Simulation summary

With harmonic transition-state theory on RPBE//rev-vdW-DF2, we obtain for the reaction of adsorbed cyclo[C(CHCH₂)CHCHCHCHCH] with adsorbed O to adsorbed cyclo[C(CHCH)CHCHCHCHCH] and OH on Mo(321) a log10 of the forward reaction rate per site in s⁻¹ at unit coverages and 200 °C of -2.8, a log10 of the forward reaction rate per site in s⁻¹ at unit coverages and 300 °C of 0.0, a log10 of the forward reaction rate per site in s⁻¹ at unit coverages and 400 °C of 2.0 and a log10 of the reverse rate coefficient in s⁻¹ per surface site at 300 °C, for unit coverages of the reacting species of 3.5.